Calculated properties

clean TiN(100), reaction Ru(acac)2(CO)2 → Ru(acac)(CO)2* + acac* (Ru(acac)2(CO)2 = bis(acetylacetonato)dicarbonylruthenium), A = 1.78 nm² per cell / r2SCAN+rVV10 (remark: this method missed its lab check on barriers; from a constrained structure, not a true saddle; the adsorbed molecule has a nearly broken bond) / activation barrier (from the adsorbed state): 3.84 eV
Si-H-terminated α-cristobalite SiO2(101) (4.9 groups/nm²), reaction Si-H* + Hf(MeCp)2Me(OMe) → Si-Hf(MeCp)2(OMe)* + CH4 (Hf(MeCp)2Me(OMe) = methoxo(methyl)bis(methylcyclopentadienyl)hafnium), A = 1.63 nm² per cell / ωB97M-V//r2SCAN+rVV10 (remark: r2SCAN+rVV10 missed its lab check on barriers) / activation barrier (from the adsorbed state): 1.97 eV / transition-state energy (relative to the separated reactants): 1.25 eV